Computed values

ordered Sn$_{0.1}$Ge$_{0.9}$ (P2$_1$) by DFT-r2SCAN -> density 5.34 g/cm³, energy above competing phases 29 meV/atom, cohesive energy 3.78 eV/atom
ordered In$_{0.5}$Al$_{0.5}$As (R3m) by r2SCAN+rVV10 -> density 4.79 g/cm³, energy above competing phases 25 meV/atom, cohesive energy 3.59 eV/atom
TlAgI$_2$ (I4/mcm) by r2SCAN+rVV10 -> density 7.14 g/cm³, cohesive energy 2.62 eV/atom
Bi$_4$Si$_3$S$_{12}$ (I-43d) by r2SCAN+rVV10 -> density 4.65 g/cm³, cohesive energy 3.68 eV/atom
Cd15AlGe15BiAs32 (P1) by HSEsol -> density 5.61 g/cm³, energy above competing phases 34 meV/atom
FeOF (Pbam) by r2SCAN+U -> density 4.60 g/cm³, energy above competing phases 1 meV/atom [observed: FeOF (rutile, P42/mnm): density = 4.56 g/cm³ (X-ray density, X-ray cell)]
Fe$_{21}$Ge$_4$BAs$_3$ (P-3m1) by DFT-r2SCAN -> density 7.87 g/cm³, energy above competing phases 88 meV/atom, cohesive energy 4.43 eV/atom, states at Fermi level 0.51 per eV per atom
Zr$_8$TiTa$_3$Pd$_{32}$Al$_{14}$ (Cmm2) by DFT-r2SCAN -> density 9.24 g/cm³, energy above competing phases 51 meV/atom, cohesive energy 5.19 eV/atom, states at Fermi level 0.43 per eV per atom
V8MnAl (P4/m) by DFT-r2SCAN -> density 5.94 g/cm³, energy above competing phases 66 meV/atom, cohesive energy 4.51 eV/atom, states at Fermi level 0.75 per eV per atom
Ga$_2$S$_3$ (P-3m1) by r2SCAN+rVV10 -> density 3.86 g/cm³, energy above competing phases 68 meV/atom, cohesive energy 3.81 eV/atom [observed: Ga2S3 (Cc): density = 3.7 g/cm³, cohesive energy = 3.92 eV per atom (heats of formation)]
Ba$_2$SrMgSi$_2$O$_8$ (P-3m1) by DFT-r2SCAN -> density 4.89 g/cm³, energy above competing phases 63 meV/atom, cohesive energy 6.00 eV/atom
MnFe (Pmma) by DFT-r2SCAN -> density 6.88 g/cm³, energy above competing phases 138 meV/atom, cohesive energy 3.81 eV/atom, states at Fermi level 0.57 per eV per atom
Ni$_5$Cu$_8$Te$_2$ (Amm2) by DFT-r2SCAN -> density 8.94 g/cm³, energy above competing phases 38 meV/atom, cohesive energy 3.94 eV/atom, states at Fermi level 0.50 per eV per atom
PdPtAs$_4$ (P2$_1$/c) by r2SCAN+rVV10 -> density 9.26 g/cm³, energy above competing phases 1 meV/atom, cohesive energy 4.28 eV/atom, states at Fermi level 0.03 per eV per atom
VO(AsO$_4$) (Pnma) by DFT-r2SCAN -> density 3.77 g/cm³, energy above competing phases -18 meV/atom, cohesive energy 4.97 eV/atom
LiPd$_2$ScTe$_2$ (R-3m) by r2SCAN+rVV10 -> density 6.88 g/cm³, cohesive energy 4.21 eV/atom